Computed values

compound & symmetry & lab value & method & remark & result \\
\hline
Fe2Zn5Cd2S10 & Pma2 & - & r2SCAN+rVV10 & - & mean atomic volume 20.8 Å³/atom \\
La2GeTe4 & P21/m & - & r2SCAN+rVV10 & - & formation enthalpy -1.29 eV per atom \\
Be4SiN4(001) & Cm & - & r²SCAN & may be polar & specific surface energy 2.22 J/m² \\
PbTiO3 (lead titanate) & R-3 & PbTiO3 (P4mm): density = 7.9 g/cm³ (single crystal) & r2SCAN+rVV10 & - & ρ 5.85 g/cm³; ΔE vs. competing phases 230 meV per atom; E_coh per atom 5.68 eV per atom \\
InNiPt2 & Cmcm & - & r²SCAN & - & K0 183 GPa \\
W2In4CON6 & P31 & - & r²SCAN & - & formation enthalpy -0.24 eV per atom \\
AlPt2Li(100) & P21 & - & r²SCAN & - & specific surface energy 1.30 J/m² \\
Nb2Zr3Ge3 & P4bm & - & r²SCAN & - & ρ 7.56 g/cm³; ΔE vs. competing phases 75 meV per atom; E_coh per atom 5.94 eV per atom; electronic density of states at the Fermi level N(EF) 0.62 per eV per atom \\